DFT results

Crystal & System & Functional & Remark & Reaction energy to the adsorbed products, relative to the separated reactants [eV] \\
\hline
amorphous HfO$_2$ with 6.7 OH/nm² & reaction [C5H7O2]* + Hf(MeCp)2Me2 → Me* + [C5H7O2]Hf(MeCp)2Me* (Hf(MeCp)2Me2 = dimethylbis(methylcyclopentadienyl)hafnium) at a full inhibitor layer of acetylacetone (enol) (bound by Hacac + OH* → C5H7O2* + H2O; 3.3 per nm²), less one molecule per cell,, 1.19 nm² cell & ωB97M-V//r2SCAN+rVV10 & not checked against measurements; one patch of a glass that a learned potential made & 0.31 \\